DFT results

compound & space group & system & method & remark & result \\
\hline
NbCo2Cu & P4/mmm & - & r²SCAN & - & mass density 9.423 g/cm^3; mean nearest-neighbour (NN) spacing 2.533 angstrom; cell length a 3.794 angstrom; cell length c 3.358 angstrom; average Co-site bond length (12 nearest neighbors) 2.583 angstrom \\
YGaSi2 & P4/mmm & on the lattice of YGaAl2 & DFT-LDA & doubtful & mean Fermi velocity ⟨vF⟩ 6.902 10⁵ m/s \\
Zr3AgAu5Al3 & Imm2 & - & HSEsol+SOC & - & mean atomic volume 17.6 A^3/atom \\
SnSi3O8 & C2/m & - & B3LYP & - & calculated Eg^dir 5.797 eV \\
CsBeAs & P-6m2 & - & WC & - & calculated band-gap energy 0.71 eV \\
Ti2IrAg & P4/mmm & - & MACE-MPA-0 (machine-learned potential) & - & lowest ω_opt(Γ) (< 0 if imaginary) -72.21 cm^-1 \\
HfVSi2O7 & C2 & at 3 GPa & PBEsol+SOC & - & net spin moment 0.27 μB/atom \\
GaAlS2Se & Cm & +2.4% uniaxial strain along [010] & r²SCAN & - & mean atomic volume 23.4 A^3/atom \\
CdZn2In2O6 & R3m & at 2.5 GPa & r²SCAN & - & calculated Eg^dir 0.887 eV \\
LiTiRuP & F-43m & - & AM05 & - & average electron effective mass 0.66 mₑ \\
In4Al2NSb5 & Pm & - & r²SCAN & - & formation energy per atom -0.08 eV/atom \\
NaBaAgPbSe4 & I-4 & - & r²SCAN & - & lowest ω_opt(Γ) (< 0 if imaginary) 34.70 cm^-1 \\
In4NSb2As & Cm & - & optB88-vdW & - & density of electronic states g(E) within roughly 0.4 eV on either side of the Fermi level 0.164 states/eV per atom \\
CdHg3Se2Te2 & Cmm2 & on the lattice of MgHg3Se2Te2 & revPBE0 & doubtful: the run may have ended in a false, metastable or unconverged electronic or spin state & calculated Eg^dir 0.431 eV \\
MgInAlSe3S & P1 & - & optB88-vdW & doubtful: it includes the strain energy of another functional's geometry & formation energy referenced to the I-4 phases of MgInAlSe4 and MgInAlS4 2.738 meV atom⁻¹ \\
ordered LiBaP0.5As0.5 & P-6m2 & - & DFT-LDA & doubtful & average electron effective mass 0.36 mₑ \\